Calculated properties

- dication [Al(C$_4$H$_5$O$_6$)(H$_2$O)$_4$]²⁺ in water, octahedral, singlet, ligand bound by 1 alcohol OH and 1 carboxyl O, protonated at alcohol O, carboxyl O and coordinated alcohol O; ligand, in any protonation state: L-tartrate: ωB97M-V/SMD//B3LYP-D4 with no outer waters Wiberg bond order from Al to the ligand's carboxyl O 0.44, Wiberg bond order from Al to the ligand's alcohol OH 0.36, lowest Wiberg bond order from Al to water 0.36, highest Wiberg bond order from Al to water 0.38
- aqueous [Al(C2H4NO2)(OH)(H2O)3]⁺, octahedral, singlet, ligand bound by 1 amine N and 1 carboxyl O; ligand, in any protonation state: glycinate: ωB97M-V/SMD//B3LYP-D4 with no outer waters Wiberg bond order from Al to the ligand's carboxyl O 0.42, Wiberg bond order from Al to the ligand's amine N 0.34, Wiberg bond order from Al to hydroxide 0.59, lowest Wiberg bond order from Al to water 0.32, highest Wiberg bond order from Al to water 0.34
- aqueous [Al(C6H13NO4)(OH)(H2O)4]²⁺, octahedral, singlet, ligand bound by 1 carboxyl O, protonated at alcohol O ×2 and amine N; ligand, in any protonation state: bicinate: ωB97M-V/SMD//B3LYP-D4 with no outer waters Wiberg bond order from Al to the ligand's carboxyl O 0.41, Wiberg bond order from Al to hydroxide 0.59, lowest Wiberg bond order from Al to water 0.33, highest Wiberg bond order from Al to water 0.35